Simulation summary

TiV3In2C2 (space group P3m1), substitutional Zr impurity at the Ti site, 1 in 4 by DFT-r2SCAN (remark: doubtful: it includes the strain energy of another functional's geometry) -> substitution energy 0.43 eV